Calculated properties

At the HISS level, an interstitial O defect in the near-interface region of an amorphous HfO2/monolayer WS2 stack (0.3 Å into the monolayer WS2 from interface 1, bonded to 3 Hf at charge +1, bonded to 3 Hf at charge -2) (remark: one site in one model; one charge is only metastable; includes a wider rearrangement of the stack; the defect moves or rebonds away from this site; not converged with the cell's size; its depth differs with its charge; the same calculation in HSE06 missed its lab check) shows a transition level above valence band of monolayer WS2 (0/-1) of 2.64 eV.

At the PBEsol on HSE06 geometries level, a defect pair of a fluorine substitutional on oxygen and an yttrium substitutional on zirconium in ordered Hf0.5Zr0.5O2 (Pc, #7) (polar orthorhombic phase, Hf and Zr in alternate (001) planes, charge -1, spin 1/2, on the O site with 1 Hf and 2 Zr at a mean 2.11 Å, about C1 symmetry, nucleus: Zr with 7 O at 2.07 to 2.22 Å, 3.33 Å from the atom with the most spin) (remark: hardly checked against measurements for such a metal; this charge is never the stable one; the orbital term is left out, and may be large; the isotropic part lacks core polarization) shows an axial ⁹¹Zr hyperfine coupling b (A∥ = a + 2b) of -4.47 MHz.

At the r2SCAN with half a core hole level, an O atom (neighbours Ga at 1.90 Å (which has 4 O), Zn at 2.10 Å (4 O), In at 2.22 Å (5 O), In at 2.26 Å (6 O); 2.76 Å from the defect) at an O vacancy (charge +2; the missing O was bonded to 2 In, 1 Ga and 1 Zn; nearest metals Zn at 2.2 Å, In at 2.3 Å, In at 2.3 Å, Ga at 2.9 Å and Ga at 3.2 Å) in amorphous mixed oxide of indium, gallium and zinc in the atomic proportions 1:3:2 (broadened by 1 eV, energy scale aligned to the experimental peak of ZnO) (remark: such values missed their lab check; a learned potential made the glass) shows an onset of the O K-edge absorption (where the cross-section reaches 0.25 Mb) of 531.46 eV, a centroid of the O K-edge absorption (over 528 to 548 eV) of 538.61 eV, a peak energy of the O K-edge absorption (1st of 4 peaks) of 534.6 eV, a peak energy of the O K-edge absorption (2nd of 4 peaks) of 538.6 eV, a peak energy of the O K-edge absorption (3rd of 4 peaks) of 541.2 eV and a peak energy of the O K-edge absorption (4th of 4 peaks) of 543.6 eV.

According to r2SCAN + T-matrix and Boltzmann transport, a substitutional barium atom in diamond cubic Si (charge state +1, 1 unpaired electron, off-center Ba, free-carrier scattering neglected, defect concentration 1×10²⁰ cm⁻³) (remark: this method missed its lab check on dopants that give free carriers; leaves out scattering by the defect's spin or reorientation; rough, as an atom is too loosely held to be harmonic) has a lattice thermal conductivity at 200 K of 44.8 W/(m K), a lattice thermal conductivity at 400 K of 32.6 W/(m K) and a lattice thermal conductivity at 600 K of 26.2 W/(m K).

According to r2SCAN meta-GGA, an iron substitutional on titanium in anatase TiO2 (total magnetic moment 3 μB for q = +1 and 4 μB for q = 0) (remark: the same atoms are lower as another defect; the host also self-traps holes; from an extrapolated curve; such barriers missed their lab check, and real ones can be far lower) has a classical capture barrier from the configuration-coordinate curves (hole capture at charge 0) of 0.00 eV.

According to rev-vdW-DF2, decomposition of adsorbed SiBr(CH3)3 to adsorbed SiBr(CH3)2 and adsorbed CH3 on the W(110) surface (remark: not checked against measurements) has a reaction energy (each species adsorbed separately) of 0.88 eV.

At the RPBE//rev-vdW-DF2 level, the decomposition of NiCl2* to NiCl* + Cl* over Al/Ni-terminated NiAl(110) in the presence of preadsorbed atomic hydrogen (12.8 atoms/nm²) (slab cell with a surface area of 0.94 nm²) (remark: the layer rearranges into a higher form than its reference, and a lower one may exist; the barrier may be too high, as the path starts above the reactants' lowest state; the saddle has no imaginary mode on a rigid slab) shows an activation barrier from the adsorbed reactant of 0.39 eV.

According to RPBE//rev-vdW-DF2, SiH3Cl adsorbed on Ru/Si-terminated CsCl-type RuSi(110) precovered with 6.2 CO per nm² (0.97 nm² cell) (remark: the same calculation in rev-vdW-DF2 missed its lab check on clean surfaces; it may split as it lands) has an adsorption energy (negative if bound) of 0.12 eV.

According to HSE06 hybrid DFT, a defect pair of an yttrium substitutional on zirconium and an oxygen monovacancy in monoclinic ZrO2 (P21/c, #14) (charge 0, spin 1/2, on the O site with 3 Zr at a mean 2.09 Å, about C1 symmetry, nucleus: Zr with 6 O at 2.04 to 2.26 Å, with the most spin) (remark: not checked against measurements) has a quadrupole coupling eQVzz/h of ⁹¹Zr of -50.0 MHz and a field-gradient asymmetry η of 0.50.

At the transition-state theory on HSE06-D3(BJ)//r2SCAN+rVV10 level, the reaction O-H* + O-SiCl3* → (O)2SiCl2* + HCl (later ligand exchange; following O-H* + SiCl4 → O-SiCl3* + HCl; the grafted Si is bonded to two O and one OH of the surface) on hydroxylated m-HfO2(001) surface with 7.6 nm⁻² of bridging OH (A_cell = 1.06 nm²) (remark: r2SCAN+rVV10 missed its lab check on barriers; the forward barrier counts from a state in which a bond has already changed; the products lie above the transition state) shows a log10 of the rate constant of crossing the barrier in s⁻¹ (from an intermediate, 100 °C) of 2.1, a log10 of the rate constant of crossing the barrier in s⁻¹ (from an intermediate, 200 °C) of 4.4, a log10 of the rate constant of crossing the barrier in s⁻¹ (from an intermediate, 300 °C) of 5.9 and a log10 of the rate constant of crossing the barrier in s⁻¹ (from an intermediate, 400 °C) of 7.0.

At the r2SCAN meta-GGA level, an O vacancy near the interface of amorphous SiO2 on β-Ga2O3(010) (5.8 Å into the amorphous SiO2 from interface 1, at a site bonded to 2 Si) (remark: one site in one model; shallow levels aren't counted; includes a wider rearrangement of the stack) shows a stable charge with the Fermi level at the VBM of β-Ga2O3 of 2 e and a stable charge with the Fermi level at the CBM of β-Ga2O3 of 0.00 e.

According to ωB97X-D3(BJ), the gas-phase ZnCl2···SiH2I2 adduct formed prior to ligand exchange to ZnClI and SiH2ClI (S = 0) has an entropy at 298 K and 1 bar relative to the separated reactants of -142.3 J/(mol K), a Zn-I distance (additional bond between the two reactants) of 2.95 Å, a Zn-I Mayer bond order (additional bond between the two reactants) of 0.24 and a total Hirshfeld charge on the first reactant's atoms of -0.27 e.